| crystal | space group | method | remark | result |
|---|---|---|---|---|
| Fe2Co4Pd | R3m | EAM (force field) | without LO-TO splitting | highest Γ-point phonon frequency 294 cm^-1 |
| Y₃Ga₂PbGe | Cm | HSE06 | - | enthalpy of formation -0.75 eV/atom |